First-principles data

At the LDA level, HfTi3Si8 [C222, no. 21] (remark: doubtful: it includes the strain energy of another functional's geometry) shows a formation enthalpy of -0.64 eV/atom. At the PBE level, CoNi6Cu [P4/mmm, no. 123] (remark: doubtful: it includes the strain energy of another functional's geometry) shows a formation enthalpy of 0.03 eV/atom. At the PBE+D3(BJ) level, Ta2Pt3SSe9 [P3m1, no. 156] shows a formation enthalpy of -0.53 eV/atom. At the PBE level, Cu3AsSe2S2 [Cmm2, no. 35] shows a formation enthalpy of -0.01 eV/atom. At the PBEsol level, Fe3NiB4 [Imm2, no. 44] shows a formation enthalpy of -0.42 eV/atom. At the PBE level, LaNbO4 [P2/c, no. 13] (remark: doubtful: it includes the strain energy of another functional's geometry) shows a formation enthalpy of -3.11 eV/atom. At the rev-vdW-DF2 level, HfMoCN [R3m] (remark: doubtful: it includes the strain energy of another functional's geometry) shows a formation enthalpy of -0.89 eV/atom. At the PBEsol level, LiFeHf2O6 [Amm2] (remark: not the ground state) shows a formation enthalpy of -2.50 eV/atom. According to PET-OMat-S (machine-learned potential), KGaSe2 [I-42d, no. 122] has a formation enthalpy of -0.92 eV/atom. At the AM05 level, SnGe [P2, no. 3] shows a formation enthalpy of 0.10 eV/atom. At the r²SCAN level, FeCoSi4 [R-3m, no. 166] shows a formation enthalpy of -0.24 eV/atom. At the r2SCAN+rVV10 level, WMoO4 [P-6m2] (remark: doubtful: it includes the strain energy of another functional's geometry) shows a formation enthalpy of -2.10 eV/atom. At the vdW-DF-cx level, a 2D form of CaI2 shows a formation enthalpy of -2.05 eV/atom. According to PBEsol, Ti4IrCu3 [P4/mmm] has a formation enthalpy of -0.28 eV/atom. According to rSCAN, MgZn2O3 [P3m1, no. 156] (P3m1-type order, 17% pairs of dissimilar atoms) (remark: doubtful: it includes the strain energy of another functional's geometry) has a formation enthalpy of -2.09 eV/atom. At the PBEsol level, TiSSe [Cm, no. 8] shows a formation enthalpy of -1.22 eV/atom.